Calculated properties

α-cristobalite SiO2(101) with 4.9 single silanols per nm², etch step (*NH)3SiF + HF(g) + HF(g) → (*NH)2SiF2 + *NH2 + HF(g) (HF breaking the Si-N back bond, with a second HF as the proton's relay; NH in place of three of the site's O neighbours), 1.63 nm² cell; ωB97M-V//r2SCAN+rVV10 with a CCSD(T) cluster correction (remark: not checked against measurements; a proton is already shared or passed in the adsorbed state); co-adsorption energy of both molecules before reaction (negative if bound): -0.84 eV
α-Al2O3 (R-3c), Ru on Al's site, charge +2, spin 3/2, about C3 symmetry, nucleus: Al with 6 O at 1.80 to 2.08 Å, 2.74 Å from the atom with the most spin; DD-PBE0 on HSE06 geometries; quadrupole coupling eQVzz/h of ²⁷Al: 8.77 MHz; net spin on the atom (in its Voronoi cell): 0.001 electrons
o-HfO2 (Pca21), complex of a N dopant on an O site and a N dopant on an O site, charge +4, at a 4-fold site of O, C1 symmetry, atom: the other of the defect's two N, with 1 N and 3 Hf as neighbours; DFT (r2SCAN); on-site force constant (stiffest axis, with all other atoms held): 127.9 eV/Å²; on-site force constant (middle axis, with all other atoms held): 8.14 eV/Å²; on-site force constant (softest axis, with all other atoms held): 3.21 eV/Å²
amorphous InGaZnO_x (In/Ga/Zn molar ratio 4/1/1), O atom (bonded to 3 In and 1 Zn; 2.73 Å from the defect) at an O vacancy holding two H (charge +2; as one H on metal and a hydroxyl; the missing O was bonded to 3 In; nearest metals In at 2.1 Å, In at 2.1 Å, In at 2.2 Å, In at 3.0 Å and In at 3.5 Å); LAK on r2SCAN geometries (remark: such values missed their lab check; a learned potential made the glass; the structure isn't a minimum in HSE06); quadrupole coupling C_Q of ¹⁷O: -1.55 MHz
CH3CH(CH3)OH* → CH3CH(CH2)OH* + H* on Mo(110) precovered with 3.6 PF3/nm², slab cell with a surface area of 1.12 nm²; RPBE//rev-vdW-DF2; activation barrier from the adsorbed reactant: 0.95 eV; energy of the transition state less that on the clean surface, both relative to the gas: -0.10 eV
amorphous InGaZnO_x (In/Ga/Zn molar ratio 3/2/1), O atom (bonded to 2 Ga and 1 Zn at 1.82 to 1.99 Å), defect-free, melt-quenched sample 8; HSE06 on r2SCAN geometries (remark: such values missed their lab check; a learned potential made the glass); quadrupole coupling C_Q of ¹⁷O: 5.44 MHz
Fe on Ga's site near the interface of amorphous Al2O3 on amorphous InGa3Zn2O8, 0.4 Å into the amorphous InGa3Zn2O8 from interface 1, at a site bonded to 4 O; hybrid DFT (HSE06) (remark: one site in one model; one charge is only metastable; the glass itself may hold the carrier; includes rebonding); vertical level above valence band of amorphous InGa3Zn2O8 (charge -1 to 0): 1.81 eV; relaxation energy after the vertical transition (charge -1 to 0): 1.44 eV; mass-weighted displacement ΔQ between the charge states (0/-1): 4.8 amu^½ Å
amorphous In-Ga-Zn oxide (In:Ga:Zn = 4:2:3), H atom (neighbours Ga at 1.62 Å (which has 2 O), In at 2.06 Å (5 O); nearest O at 2.36 and 2.48 Å) at an O vacancy with one H 2.8 Å away (charge 0; as H on metal; the missing O was bonded to 2 In and 1 Ga; the metals nearest to the vacant site are Ga at 1.8 Å, Ga at 2.3 Å, In at 2.4 Å, Zn at 2.5 Å and In at 2.9 Å); DFT (r2SCAN) (remark: not checked against measurements; a learned potential made the glass; it may ionize in a larger cell; this form is never the stable one in HSE06); isotropic ¹H hyperfine coupling: 162 MHz; principal ¹H hyperfine value (smallest in size): 158 MHz; principal ¹H hyperfine value (middle in size): 159 MHz; principal ¹H hyperfine value (largest in size): 168 MHz
Mn substituting for Al at the coincidence interface of NiAl(110) with two sheets of graphene, one solute atom per 1.04 nm², matched at 9:20 surface cells, rotated by 30°, graphene strained by 0.8% and -1.2%; r2SCAN+rVV10 (remark: not checked against measurements; an idealized interface, with no sites tried inside the graphene); segregation energy from a substitutional site in bulk NiAl (negative if bound) (most stable site): 0.04 eV
reaction Al(C2H5)3* → Al(C2H5)2* + C2H5* on Al/Ni-terminated NiAl(110) precovered with 2.4 dmap per nm², 1.64 nm² cell, dmap: 1-dimethylamino-2-propoxide; RPBE//rev-vdW-DF2 (remark: the layer has a lower arrangement that the search missed; the saddle has no imaginary mode on a rigid slab; it binds differently on the clean surface; the clean surface's cell may differ in width); energy of the transition state less that on the clean surface, both relative to the gas: 1.39 eV
HfZrO4 (Pc), complex of a Ga dopant on a Hf site and a W dopant on a Hf site, polar orthorhombic phase, Hf and Zr in alternate (001) planes, charge -1, spin 1, about C1 symmetry, nucleus: Hf with 7 O at 2.04 to 2.26 Å, 3.53 Å from the atom with the most spin; hybrid DFT (HSE06); net spin on the atom (in its Voronoi cell): 0.003 electrons; net d spin on the atom (in its PAW sphere): 0.002 electrons
H loss from cyclo[CH2CH2CH2CH2CH2CH2CH2CH2]* to the surface, giving cyclo[CH2CH2CH2CH2CH2CH2CH2CH]* + H*, on Ir(100); optB88-vdW//rev-vdW-DF2 (remark: the same calculation in rev-vdW-DF2 missed its lab check); activation barrier from the adsorbed reactant: 0.50 eV; energy of the transition state relative to the gas-phase reactant: -0.47 eV
Si(111) with singly terminated top-layer atoms (0.9 per nm² carrying F instead of Cl, any others keeping Cl), recoil ejection of SiF from the surface, 1.15 nm² cell, 0 K, one simulation of a 7.732 eV kick along the outward normal to the whole SiF unit, which is anchored by 3 Si-Si bonds and whose Si sits 2.07 Å below the top atom; r2SCAN molecular dynamics; kinetic energy of the SiF along the normal (at 9.38 fs): 6.82 eV; kinetic energy of the SiF along the normal (at 19.89 fs): 4.71 eV; kinetic energy of the SiF along the normal (at 33.26 fs): 2.71 eV; kinetic energy of the SiF along the normal (at 49.62 fs): 1.96 eV; kinetic energy of the SiF along the normal (at 67.88 fs): 1.57 eV; kinetic energy of the SiF along the normal (at 90.71 fs): 1.20 eV
a-In-Ga-O (cation ratio In:Ga = 1:5), Ga atom (bonded to 4 O; to 5 O without the defect; 2.77 Å from the defect) at interstitial H (charge -1; as H on metal; nearest metals In at 1.8 Å, In at 2.0 Å, Ga at 2.8 Å, Ga at 2.8 Å and In at 3.2 Å); DFT (r2SCAN) (remark: such values missed their lab check; a learned potential made the glass; usually not the lowest form at this charge; includes a lasting rearrangement of the glass); quadrupole coupling C_Q of ⁷¹Ga: -20.6 MHz; field-gradient asymmetry η: 0.06
AlN, complex of a C dopant on a N site and a Mg dopant on an Al site, charge 0, spin 1, about Cs symmetry, nucleus: Mg with 3 N at 1.99 Å and 1 C at 2.24 Å, part of the defect, 2.24 Å from the atom with the most spin; hybrid DFT (HSE06) (remark: the ground state is unsure; the isotropic part lacks core polarization); principal ²⁵Mg hyperfine value (smallest in size): 1.64 MHz; principal ²⁵Mg hyperfine value (middle in size): 1.65 MHz; principal ²⁵Mg hyperfine value (largest in size): -2.92 MHz
V2N (P-31m), vacancy-mediated migration of Rh, occupying the V lattice site, associated with a missing V atom; RPBE on r2SCAN geometries (remark: not checked against measurements); solute-vacancy binding energy (positive if they attract): 0.43 eV